DFT (r2SCAN) run on Mo7Zr [P4/mmm, No. 123] finished: mass per unit volume = 9.728 g/cm^3, mean distance to the closest neighbouring atom = 2.752 Å, a-axis lattice constant = 4.508 Å, lattice constant c = 6.408 Å, average distance from the Zr site to its 8 nearest neighbors = 2.792 Å
r2SCAN+D3(BJ) run on CBr4N2S3 [Pna2_1, No. 33] finished: lowest optical phonon frequency at Γ (imaginary shown as negative) = 30.18 cm⁻¹
hybrid DFT (HSE06) run on V2FeS4 [C2/m, No. 12] (remark: doubtful: the cell isn't fully relaxed) finished: ΔHf = -1.19 eV per atom
MACE-MPA-0 (machine-learned potential) run on CoRh4Si2 [R-3m, No. 166] finished: lowest optical phonon frequency at Γ (imaginary shown as negative) = 135.8 cm⁻¹
DFT (PBEsol) run on HfInNaF6 [P312, No. 149] finished: incompressibility = 23 GPa
DFT (PBEsol) run on YTeF [P6_3/mmc, No. 194] finished: electron effective mass m* = 0.38 m0
DFT-LDA run on thiogallate-type Al2CdSe4, under biaxial strain of +1.6% in the (001) plane (remark: doubtful) finished: mh* (harmonic average over directions) = 0.383 m0
DFT (PBEsol) run on Bi2In2Au5 [P-3m1, No. 164] finished: mean atomic volume = 22.6 Å³/atom
hybrid DFT (HSE06) run on Tl2PbGe2Te4 [C2/m], on the lattice of Cs2PbGe2Te4 finished: theoretical min. direct gap = 1.051 eV
PET-OMAD-S (machine-learned potential) run on Pb7SnS6Se2 [C2/m], -0.5% biaxial strain in the (100) plane finished: elastic strain energy = 0.245 meV per atom, half-trace of the in-plane stress tensor (compression negative) = -0.284 GPa
PBEsol+DMFT run on GaZnNi4N2 [P-6m2, No. 187] finished: largest lasting magnetic moment of any d shell in the paramagnetic regime = 0.168 μB, largest instantaneous d-electron local moment = 1.120 μB, quasiparticle mass enhancement factor m*/mb = 1.379
MACE-MPA-0 (machine-learned potential) run on InAlFe3Si3 [P-1, No. 2] finished: mean atomic volume = 12.9 Å³/atom